Compound & System & Functional & Remark & Energy cost of forcing the molecule through the layer, with respect to the gas [eV] \\
\hline
SiH4* on Co/Si-terminated CoSi(100) precovered with 8.5 Cl*/nm² & 1.17 nm² cell & optB88-vdW//rev-vdW-DF2 & a rough estimate, and no saddle & 0.30 \\
MoO2Cl2 adsorbed on the Mo(110) surface precovered with 8.0 × 10^14 Cl atoms/cm² & 1.12 nm² cell & RPBE//rev-vdW-DF2 & a rough estimate, and no saddle; the path's top lies elsewhere & 1.36 \\